DFT results

At the optB88-vdW on rev-vdW-DF2 geometries level, an ordered monolayer of the thiol C11H24OS (R-SH → RS* + H*, R = 11-hydroxyundecyl, H* on a surface anion) on adsorbate-free GaN(10-10) (remark: this kind of calculation missed its lab check) shows a SAM packing density with the lowest energy per adsorbate (2.43 vs 3.04 vs 4.06) of 4.06 molecules/nm².
According to BEEF-vdW on rev-vdW-DF2 geometries, an ordered monolayer of C6H6O (R-OH → RO* + H*, R = phenyl, H* on a surface anion) on bare monoclinic WO3(001) (remark: this kind of calculation missed its lab check; at one density or more, protons moved, so the layer isn't quite the equation's product) has a coverage Γ with the lowest energy per adsorbed molecule (1.84 or 3.69) of 3.69 molecules/nm².
According to optB88-vdW on rev-vdW-DF2 geometries, an ordered monolayer of the sulfonic acid C4H10O3S (R-SO3H → RSO3* + ½ H2, R = butyl) on (111) face of bare nickel (remark: this kind of calculation missed its lab check) has a SAM packing density with the lowest energy per adsorbate (3.21 vs 3.85 vs 4.81) of 3.21 molecules/nm².
According to rev-vdW-DF2, an ordered monolayer of the carboxylic acid C7HF5O2 (R-COOH → RCOO* + ½ H2, R = pentafluorophenyl) on (111) face of bare platinum (remark: this kind of calculation missed its lab check) has a SAM packing density with the lowest energy per adsorbate (3 vs 3.75 vs 4.28) of 4.28 molecules/nm².
At the BEEF-vdW on rev-vdW-DF2 geometries level, an ordered monolayer of the aminosilane C10H17NSi (O-H* + R-SiMe2(NMe2) → O-SiMe2R* + HNMe2, R = phenyl) on hydroxylated wurtzite ZnO(0001), with 5.6 bridging OH per nm² (remark: this kind of calculation missed its lab check; the polar slab has an unscreened field; at one density or more, includes a rearrangement of the surface) shows a coverage Γ with the lowest energy per adsorbed molecule (2.22 or 2.77) of 2.22 molecules/nm².
According to r²SCAN+rVV10 on rev-vdW-DF2 geometries, an ordered monolayer of the alcohol C10H5F17O (R-OH → RO* + ½ H2, R = 1H,1H,2H,2H-perfluorodecyl) on bare Cu(111) (remark: this kind of calculation missed its lab check) has a SAM packing density with the lowest energy per adsorbate (2.6 vs 3.04 vs 3.64) of 3.04 molecules/nm².
At the r²SCAN+rVV10 on rev-vdW-DF2 geometries level, an ordered monolayer of the phosphonic acid C4H11O3P (R-PO(OH)2 → RPO3* + H2, R = butyl) on bare Al(111) (remark: this kind of calculation missed its lab check; at one density or more, the molecules pull a cation off the surface, and may etch it) shows a SAM packing density with the lowest energy per adsorbate (3.63 vs 4.15 vs 4.84) of 4.84 molecules/nm².
At the optB88-vdW on rev-vdW-DF2 geometries level, an ordered monolayer of the sulfonic acid C4H10O3S (R-SO3H → RSO3* + ½ H2, R = butyl) on (111) face of bare rhodium (remark: this kind of calculation missed its lab check) shows a SAM packing density with the lowest energy per adsorbate (3.22 vs 4.02 vs 4.6) of 4.60 molecules/nm².